crystal  theory  remark  reaction energy for dissociation at 0 K [eV]
loss of Cl⁻ from gaseous GeHFCl2⁻ to give GeHFCl  ωB97M-V//ωB97X-D3(BJ)  not checked against measurements  1.74
gas-phase bond cleavage of the CaBr cation yielding Ca + Br⁺  ωB97M-V//ωB97X-D3(BJ)  not checked against measurements  9.17
gas-phase dissociation of the weakly bound complex ClNO⁻ into NO and Cl⁻  ωB97M-V//ωB97X-D3(BJ)  not checked against measurements  0.18
the gas-phase dissociation CHFClBr⁺ → CHFBr⁺ + Cl  ωB97M-V//ωB97X-D3(BJ)  not checked against measurements  1.03
gas-phase dissociation SiBr(NMe2)⁻ → SiBr + NMe2⁻  ωB97M-V//ωB97X-D3(BJ)  not checked against measurements  3.90
formation of the Mg(SH)⁻ product ion from gas-phase Mg(SH)2⁻ by SH loss  ωB97M-V//ωB97X-D3(BJ)  not checked against measurements  2.95
gas-phase dissociation WF6(NHMe2)⁺ (in loosely held pieces) → WF5(NHMe2)⁺ + F  ωB97M-V//ωB97X-D3(BJ)  not checked against measurements  3.20
gas-phase dissociation PCl2(NHMe)⁻ (in loosely held pieces) → PCl2 + NHMe⁻  ωB97M-V//ωB97X-D3(BJ)  not checked against measurements  3.94